Crystal, Space group, System, Theory, Remark, Maximum zone-center phonon frequency (no LO-TO splitting) [cm⁻¹], expt.
ScBN2, P3m1, -, PET-OMAD-S (machine-learned potential), without LO-TO splitting, 1042, -
Ni2Ta, I4/mmm, at p = 10 GPa, PET-MAD-S 1.6 (machine-learned potential), without LO-TO splitting, 284, -
anatase HfO2, -, "(001) biaxial strain, ε = -2%", DFT-PBE, without LO-TO splitting, 684, "unstrained HfO2 (monoclinic, P21/c): highest zone-centre phonon 774 cm⁻¹ (highest Raman-active mode, Raman spectroscopy)"
ordered HgS0.5Se0.5, R-3m, -, DFT-PBE, without LO-TO splitting, 171, -